First-principles data

Crystal, Space group, Theory, Energy relative to the P-62m structure [meV/atom]
NaS, P63/mmc, SevenNet-l3i5 (machine-learned potential), 543.0